HfO2 (Pca21), Sc on Hf's site next to Zr on Hf's site | HSE06 hybrid DFT | binding energy (positive if they attract) (Fermi level at mid-gap) 0.02 eV | binding energy (positive if they attract) (Fermi level at the conduction band's bottom) -0.40 eV | binding energy (positive if they attract) (between neutral defects) 0.01 eV